Calculated properties

| formula | symmetry | system | functional | remark | E(5+/4+) - E_VBM [eV] | E_CBM - E(5+/4+) [eV] |
|---|---|---|---|---|---|---|
| hexagonal lanthanum oxide | P-3m1, #164 | C at the O position (C_O), net spin 1 μB at charge +5 and 0 μB at charge +4, in a metastable form at charge +4 | DD-r2SCAN | one charge is never the lowest (negative U); an unsure charge correction | 3.01 | 3.02 |